zinc blende SiGe, (110)-oriented surface, H-capped slab of thickness 11.9 Å by PBE => distance between the film's outermost nuclei other than H 9.852 Å, shortest distance between two atoms other than H 2.410 Å